Simulation summary

Si0.5Ge0.5(100)-(2×1), with one H on each dimer atom, etch step (*Ge)2(*GeH)SiH + HCl(g) → (*Ge)2SiHCl + *GeH2 (HCl breaking the Si-Ge dimer bond), at a site where one Si atom starts bonded to H at 1.49, Ge at 2.38, Ge at 2.39, Ge at 2.44 Å, 1.22 nm² cell / ωB97M-V//r2SCAN+rVV10 (remark: not checked against measurements; one random arrangement of the alloy) / adsorption energy before reaction (negative if bound): -0.16 eV / reaction energy (from the separated reactants to the product): -0.92 eV
low-cristobalite SiO2(101) with 4.9 single silanol groups per square nanometre, reaction O-SiMe3* + H → O-SiMe2* + CH4 (ligand's removal by a hydrogen atom; following O-H* + SiMe3(NMe2) → O-SiMe3* + HNMe2; the grafted Si is bonded to one O of the surface), 1.63 nm² slab cell / RPBE//r2SCAN+rVV10 (remark: not checked against measurements) / adsorption energy before reaction (negative if bound): 0.01 eV / reaction energy (from the separated reactants to the separated products): -0.99 eV / reaction energy (from the separated reactants to the adsorbed products, before desorption): -0.86 eV / desorption energy of the gaseous product: -0.13 eV
hydrogen-covered 4H-SiC(0001), reaction AlCH3(g) + H* → AlH(CH3)* (insertion in a surface bond) at a surface Si atom, 0.98 nm² slab cell / ωB97M-V//r2SCAN+rVV10 with a CCSD(T) cluster correction (remark: not checked against measurements) / adsorption energy before reaction (negative if bound): -0.24 eV / reaction energy (from the separated reactants to the product): -1.28 eV
Cl/Si(110), reaction AsH3(g) + Cl* → AsH2* + HCl(g) (exchange with a surface group; the two bonds swap partners) at a surface Si atom, periodic cell with a 1.25 nm² cross section / RPBE//r2SCAN+rVV10 (remark: not checked against measurements; includes the strain of a crowded layer) / adsorption energy before reaction (negative if bound): 0.12 eV / reaction energy (from the separated reactants to the separated products): 0.59 eV
Br-covered Ge(111), reaction H(g) + Br* → HBr(g) (abstraction by a radical) at a surface Ge atom, 1.25 nm² cell / r2SCAN+rVV10 (remark: not checked against measurements) / adsorption energy before reaction (negative if bound): -0.08 eV / reaction energy (from the separated reactants to the separated products): -0.78 eV / reaction energy (from the separated reactants to the adsorbed products, before desorption): -1.14 eV / desorption energy of the gaseous product: 0.36 eV
(100) face of MgO with no preadsorbed species, etch step CF3I(g) → CF3 (on 2 Mg and 1 O) + I (on 2 Mg) (CF3I breaking its C-I bond), periodic slab with a lateral area of 1.41 nm² / RPBE//r2SCAN+rVV10 (remark: not checked against measurements) / adsorption energy before reaction (negative if bound): 0.26 eV / reaction energy (from the separated reactants to the product): -0.58 eV
β-Si3N4(0001) with 6.0 OH and 6.0 NH per nm², etch step (*N)2(*NH)Si(OH) + HF(g) → (*N)2SiF(OH)···*NH2 (HF adding across the Si-N back bond (to *NH)), 1.50 nm² cell / RPBE//r2SCAN+rVV10 (remark: not checked against measurements; the surface is metastable, as it has a lower form) / adsorption energy before reaction (negative if bound): -0.27 eV / reaction energy (from the separated reactants to the product): 0.96 eV
amorphous Al2O3 with 7.2 F per nm², etch step HBr(g) → Br (on 1 Al) + H (on 1 O) (HBr splitting its H-Br bond, starting over Al and O), 1.11 nm² cell / r2SCAN+rVV10 (remark: not checked against measurements; one patch of a glass that a learned potential made; the surface is metastable, as it has a lower form) / adsorption energy before reaction (negative if bound): -0.64 eV
clean Si(001)-2×1 with a single P atom at the nearest non-bonded equivalent surface site, reaction SiH2Cl2(g) → SiHCl2* + H* (dissociative adsorption) at the two atoms of one dimer (bare Si and bare Si), 2.36 nm² slab cell / HSE06-D3(BJ)//r2SCAN+rVV10 (remark: not checked against measurements) / adsorption energy before reaction (negative if bound): -0.64 eV / reaction energy (from the separated reactants to the product): -2.56 eV
F-terminated wurtzite ZnO(10-10) with 11.9 F/nm², ligand transfer F* + AlCl(CH3)2 → CH3* + AlFCl(CH3), which hands CH3 to a top Zn atom (originally bonded to 4 F and 1 O), lateral cell area of 1.34 nm² / RPBE//r2SCAN+rVV10 (remark: not checked against measurements; the surface is metastable, as it has a lower form) / adsorption energy before reaction (negative if bound): -0.59 eV / reaction energy (from the separated reactants to the separated products): -0.20 eV / reaction energy (from the separated reactants to the adsorbed products, before desorption): -0.73 eV / desorption energy of the gaseous product: 0.53 eV / reaction energy (from the separated reactants to the separated products, in the surface's lowest form found): -0.64 eV
(NH2 + H)/AlN(10-10) at a coverage of one NH2 on each surface Al and one H on each surface N, reaction N-AlMe(OiPr)* + N → N-Al(OiPr)(CH2)* + NH (hydrogen abstraction by a radical; following N-H* + AlMe2(OiPr) → N-AlMe(OiPr)* + CH4; the grafted Al is bonded to one N and one NH2 of the surface), periodic cell with a 0.93 nm² cross section / HSE06-D3(BJ)//r2SCAN+rVV10 (remark: not checked against measurements; no other adsorption site was searched) / adsorption energy before reaction (negative if bound): -0.12 eV
clean Si0.25Ge0.75(001)-(2×1), reaction BH3(g) → BH2* + H* (dissociative adsorption) at the two atoms of one dimer (bare Si and bare Si), 2.51 nm² slab cell / RPBE//r2SCAN+rVV10 (remark: not checked against measurements; one random arrangement of the alloy) / adsorption energy before reaction (negative if bound): -1.60 eV / reaction energy (from the separated reactants to the product): -1.54 eV
hydroxylated m-HfO2(-111) with 2.3 terminal and 2.3 bridging OH groups per nm², reaction O-H* + ZnEt2 → O-ZnEt* + C2H6 (first ligand exchange), 1.31 nm² slab cell / rev-vdW-DF2//r2SCAN+rVV10 (remark: not checked against measurements) / adsorption energy before reaction (negative if bound): -1.03 eV / reaction energy (from the separated reactants to the separated products): -1.26 eV / reaction energy (from the separated reactants to the separated products, at the best site found): -1.53 eV / reaction energy (from the separated reactants to the adsorbed products, before desorption): -1.56 eV / desorption energy of the gaseous product: 0.30 eV
clean Cu(111) slab, etch step HCl(g) → Cl (on 3 Cu) + H (on 3 Cu) (HCl breaking its H-Cl bond), lateral cell area of 0.88 nm² / RPBE//r2SCAN+rVV10 (remark: not checked against measurements) / adsorption energy before reaction (negative if bound): 0.12 eV / reaction energy (from the separated reactants to the product): -0.61 eV